Simulation summary

tetragonal Ga1 Mn2 W1 (P4/mmm, No. 123) was studied in r²SCAN (remark: doubtful), where its mean atomic volume equals 14.3 Å^3/atom. VAu4 (C2/m) was studied in HISS, where its mean atomic volume equals 17.4 Å^3/atom. Within GGA-PBEsol, monoclinic Ag2 Hg1 S2 Se1 Sn1 Te1 (Cm, No. 8) is found to have a mean atomic volume of 26.8 Å^3/atom. Within HSE03, rhombohedral O12 Sc6 Ta1 (R-3, No. 148) is found to have a mean atomic volume of 11.4 Å^3/atom.